{"compound": "α-cristobalite SiO2(101) with 4.9 single silanols per nm²", "system": "reaction O-H* + MoOCl4 → O-MoOCl3* + HCl, 1.63 nm² cell, gas at 10 Pa", "method": "transition-state theory on ωB97M-V//r²SCAN+rVV10", "remark": "not checked against measurements", "Arrhenius activation energy for product desorption into the gas phase at 250 °C [eV]": 0.37, "log10 of the rate coefficient for desorption of the gaseous product in s⁻¹ at 250 °C": 12.4}
{"compound": "a-Al2O3 with a surface OH coverage of 7.2 per nm²", "system": "reaction [C2H3O2]* + Ru(tmm)(CO)3 → [C2H3O2]Ru(tmm)(CO)2* + CO (Ru(tmm)(CO)3 = tricarbonyl(trimethylenemethane)ruthenium) at a full inhibitor layer of acetic acid (bound by AcOH + OH* → C2H3O2* + H2O; 5.4 per nm²), less one molecule per cell,, A = 1.11 nm², P = 10 Pa", "method": "transition-state theory on r²SCAN+rVV10", "remark": "not checked against measurements; one patch of a glass that a learned potential made; the reference layer relaxed to a lower form; the slab has a lower form; with estimated vibrations", "Arrhenius activation energy for product desorption into the gas phase at 250 °C [eV]": 0.25, "log10 of the attempt frequency for desorption of the volatile product in s⁻¹ at 250 °C": 15.1, "log10 of the rate coefficient for desorption of the gaseous product in s⁻¹ at 250 °C": 12.7}
{"compound": "a-TiO2 with a surface OH coverage of 4.1 per nm²", "system": "reaction Ru(tmm)(CO)3 → Ru(tmm)(CO)2* + CO (Ru(tmm)(CO)3 = tricarbonyl(trimethylenemethane)ruthenium) at a full inhibitor layer of pyridine (bound by pyridine + H* → C5H6N*; 1.4 per nm²), A = 1.46 nm², P = 10 Pa", "method": "transition-state theory on rev-vdW-DF2//r²SCAN+rVV10", "remark": "not checked against measurements; one patch of a glass that a learned potential made; the reference layer relaxed to a lower form; the separated products may be too high; with estimated vibrations", "Arrhenius activation energy for product desorption into the gas phase at 250 °C [eV]": 0.18, "log10 of the rate coefficient for desorption of the gaseous product in s⁻¹ at 250 °C": 12.6}
{"compound": "a-HfO2 with a surface OH coverage of 6.7 per nm²", "system": "reaction O-H* + EtI → O-C2H5* + HI (EtI = iodoethane), A = 1.19 nm², P = 10 Pa", "method": "transition-state theory on r²SCAN+rVV10", "remark": "not checked against measurements; one patch of a glass that a learned potential made", "Arrhenius activation energy for product desorption into the gas phase at 250 °C [eV]": 0.39, "log10 of the attempt frequency for desorption of the volatile product in s⁻¹ at 250 °C": 15.1, "log10 of the rate coefficient for desorption of the gaseous product in s⁻¹ at 250 °C": 11.4}
{"compound": "a-Si3N4 surface bearing 4.3 NH2 groups and 4.3 NH groups per nm²", "system": "reaction CoCp(CO)2 → Co(C5H5)(CO)* + CO (CoCp(CO)2 = dicarbonyl(cyclopentadienyl)cobalt), A = 1.16 nm², P = 10 Pa", "method": "transition-state theory on r²SCAN+rVV10", "remark": "not checked against measurements; its edge-sharing tetrahedra may be unusually reactive; one patch of a glass that a learned potential made; the slab has a lower form; with estimated vibrations", "Arrhenius activation energy for product desorption into the gas phase at 250 °C [eV]": 0.21, "log10 of the attempt frequency for desorption of the volatile product in s⁻¹ at 250 °C": 14.9, "log10 of the rate coefficient for desorption of the gaseous product in s⁻¹ at 250 °C": 12.9}
{"compound": "Cu2O(100) model of the Cu native oxide, with 5.6 bridging OH sites per nm²", "system": "reaction O-H* + MoOF4 → O-MoOF3* + HF, A = 1.43 nm², P = 10 Pa", "method": "transition-state theory on r²SCAN+rVV10", "remark": "not checked against measurements", "Arrhenius activation energy for product desorption into the gas phase at 250 °C [eV]": 0.50, "log10 of the attempt frequency for desorption of the volatile product in s⁻¹ at 250 °C": 15.5, "log10 of the rate coefficient for desorption of the gaseous product in s⁻¹ at 250 °C": 10.7}
{"compound": "a-Ta2O5 with a surface OH coverage of 4.7 per nm²", "system": "reaction [C4H9S]* + MoO2Cl2 → Cl* + [C4H9S]MoO2Cl at a full inhibitor layer of butanethiol (bound by BuSH + OH* → C4H9S* + H2O; 3.1 per nm²), A = 1.27 nm², P = 10 Pa", "method": "transition-state theory on optB88-vdW//r²SCAN+rVV10", "remark": "not checked against measurements; one patch of a glass that a learned potential made; the slab has a lower form; with estimated vibrations", "Arrhenius activation energy for product desorption into the gas phase at 400 °C [eV]": 1.36, "log10 of the rate coefficient for desorption of the gaseous product in s⁻¹ at 400 °C": 10.3}
{"compound": "m-ZrO2(-111) hydroxylated with 4.5 bridging OH nm⁻²", "system": "reaction [C4H11O3P]* + Ru(tmm)(CO)3 → [C4H11O3P]Ru(tmm)(CO)2* + CO (Ru(tmm)(CO)3 = tricarbonyl(trimethylenemethane)ruthenium) at a full inhibitor layer of butylphosphonic acid (bound by BuPO3H2 + OH* → PC4H10O3* + H2O; 4.5 per nm²), less one molecule per cell,, A = 1.33 nm², P = 10 Pa", "method": "transition-state theory on HSE06-D3(BJ)//r²SCAN+rVV10", "remark": "not checked against measurements; the reference layer relaxed to a lower form; with estimated vibrations", "Arrhenius activation energy for product desorption into the gas phase at 250 °C [eV]": 0.24, "log10 of the rate coefficient for desorption of the gaseous product in s⁻¹ at 250 °C": 9.8}